Li-Co-Al compound Li9Co8Al19 (P-31m, trigonal), (11-24) surface, non-spin-polarized by r2SCAN -> surface energy 1.40 J/m2
cobalt beryllium silicide (Co3BeSi2) (Cmmm, orthorhombic), (1 5 1) surface by r2SCAN -> surface energy 2.19 J/m2
Cu3Au-type HfPt3(2 1 1) slab by r2SCAN -> surface energy 2.32 J/m2
B13C2(0001) slab (R-3m, rhombohedral) by r2SCAN -> surface energy 2.54 J/m2
Na3Bi4Te8 (P-3m1), (01-15) surface by r2SCAN+rVV10 -> surface energy 0.33 J/m2
Na3Sc8Zr3S16 (R3m), (0001) surface by PBEsol -> surface energy 0.47 J/m2
Cs24Sn7As2Te23 (P1), (210) surface by r2SCAN (remark: may be polar) -> surface energy 0.20 J/m2
CsCl-type TiRe(3 1 0) slab by r2SCAN -> surface energy 3.03 J/m2
Zn2SI2(11-20) slab (P3m1, trigonal) by r2SCAN+rVV10 -> surface energy 0.18 J/m2
CaLaLuHfO6(1 1 2) slab (Pc, monoclinic) by r2SCAN -> surface energy 1.35 J/m2
Cu-Ga-Al compound Cu3Ga2Al2 (P4/mmm, tetragonal), (1 0 3) surface by r2SCAN -> surface energy 0.86 J/m2
Ba2PtScO3 (P4/nmm), (201) surface by r2SCAN -> surface energy 0.57 J/m2
WRh3 (P63/mmc), (20-21) surface by r2SCAN -> surface energy 2.82 J/m2
platinum antimonide (Pt3Sb) (Pm-3m, cubic), (2 1 0) surface by r2SCAN (remark: perhaps lowered by a distortion) -> surface energy 0.59 J/m2
Ti-Ru-Sn compound Ti5Ru8Sn3 (Pm-3m, cubic), (1 0 0) surface by r2SCAN+rVV10 -> surface energy 2.96 J/m2
lanthanum silicide (La5Si3) (P6_3/mcm, hexagonal), (0001) surface, another termination by r2SCAN -> surface energy 0.81 J/m2
AcRhSi3 (C2/m), (010) surface by r2SCAN -> surface energy 1.08 J/m2
Th-Ga compound ThGa4 (P6/mmm, hexagonal), (0001) surface by r2SCAN -> surface energy 0.67 J/m2
Re3Si4Te3(1 1 1) slab (Im-3m, cubic) by r2SCAN+rVV10 -> surface energy 1.17 J/m2
magnesium rhodium beryllium boride (Mg2RhBeB5) (Pbam, orthorhombic), (0 2 1) surface by r2SCAN (remark: perhaps lowered by a distortion) -> surface energy 1.65 J/m2
MgNi4As2 (P42/mnm), (221) surface, no spin by r2SCAN -> surface energy 1.25 J/m2
strontium copper germanide (SrCu2Ge2) (I4/mmm, tetragonal), (1 0 3) surface by r2SCAN -> surface energy 0.86 J/m2
A15 Zr3Au(2 1 1) slab (Pm-3n, cubic) by r2SCAN -> surface energy 1.83 J/m2
Mn-Fe-Co compound Mn5FeCo6 (Cmmm, orthorhombic), (0 1 0) surface by r2SCAN -> surface energy 2.41 J/m2